First-principles data

calcium (space group I4/mmm)
functional: r2SCAN meta-GGA
magnetic moment: 0.00 μ_B/atom

WSbI (space group P6₃mc), (202̄1) facet
functional: r2SCAN+rVV10
remark: may be polar
surface energy per unit area: 0.41 J m⁻²

Ti6PtPb (space group F4132)
functional: r2SCAN meta-GGA
shear modulus μ: 75 GPa
E-modulus: 190 GPa

Pd₂AgCd (space group I4/mmm)
functional: r2SCAN meta-GGA
ρ: 10.91 g/cc
decomposition energy (negative if stable): -11 meV/atom
E_coh: 3.33 eV atom⁻¹
DOS at E_F: 0.22 per eV per atom